Ti3Sn (Pm-3m), -0.8% biaxial strain in the (001) plane by PET-OMat-S (machine-learned potential) → lowest optical phonon at the zone centre (negative if imaginary) 139.9 cm⁻¹
BaTlSCl (R3m) by r2SCAN+rVV10 → highest zone-centre vibration of the computed cell 210.8 cm⁻¹
BaAsBS4 (C2/m) by DD-RSH-CAM+SOC → calculated smallest direct gap 3.831 eV
SrFePtP2 (strontium iron platinum phosphide) (I-4m2) by MACE-MPA-0 (machine-learned potential) → volume 18.3 Å³ per atom
TiVCo2Sb2 (P-4m2) by r2SCAN+rVV10 → formation energy -0.43 eV per atom
CaAg2Zn2 (I4/mmm) by SG4 → calculated band gap 0.00 eV
intermetallic Cr4Ga (I4/m) by DFT (PBEsol) → density of states within about 0.4 eV of the Fermi level 0.690 states/eV per atom, highest zone-centre vibration of the computed cell 344.2 cm⁻¹
intermetallic Mg3Zr4Al (P4/mmm) by HISS → density of states within about 0.2 eV of the Fermi level 0.466 states/eV per atom